Simulation summary

hybrid DFT (HSE06) gives the (010) InAu$_3$Y$_3$Mg$_2$ surface (Amm2) (19.5 Å film) a WF of 3.50 eV.
hybrid DFT (HSE06) gives HfYP$_2$ (R$\bar{3}$m) (remark: doubtful: it includes the strain energy of another functional's geometry) a formation energy from the elements of -1.64 eV/atom.
DFT (r2SCAN) gives Li on the Mg site (4-fold site) in Ag$_4$YMg$_6$ (P$\bar{6}$m2) (1 in 18) a cell parameter a of 8.494 angstrom, a length of lattice vector c of 3.704 angstrom, an average nearest-neighbor distance at the 4-coordinate dopant site of 2.687 angstrom and an atomic volume change ΔΩ/Ω$_0$ of -0.728 %.
PET-MAD-S 1.6 (machine-learned potential) gives V3Mo3Si2 (R32) a cell volume per atom of 13.6 Å³/atom.
r²SCAN+D3(BJ) gives a sheet of AcSbOSe$_2$ (P4/nmm) (1 layer) a calculated electronic band gap of 0.23 eV.
DFT (r2SCAN) predicts that AlCuCoRu (F$\bar{4}$3m) has an electronic DOS in a window of about ±0.4 eV centered on the Fermi energy of 0.902 states/eV per atom, a spin polarization near the Fermi level of -60.88 % and a maximum local spin moment of 1.474 Bohr magnetons.
rVV10 predicts that the (110) CrNb surface (Pm$\bar{3}$m) (6.5 Å film) has a WF of 4.76 eV.
DFT (PBEsol) predicts that a neutral N interstitial in TiPdIn (P63/mmc) (36-atom cell, from the pure elements) has a formation energy of 0.10 eV.
SCAN predicts that ordered CoSe$_{0.75}$S$_{1.25}$ (R3) has an electronic DOS in a window of about ±0.4 eV centered on the Fermi energy of 0.755 states/eV per atom.
DFT (r2SCAN) gives Ag$_3$AlCu$_{12}$ (Immm) a calculated electronic band gap of 0.00 eV.
PET-OMat-S (machine-learned potential) predicts that ordered Cd$_{0.2}$Hg$_{0.8}$Se$_{0.6}$Te$_{0.4}$ (Imm2) has a cell volume per atom of 33.1 Å³/atom.
DFT (r2SCAN) predicts that Zr4GaPN2 (P-6m2) has a formation energy from the elements of -1.46 eV/atom.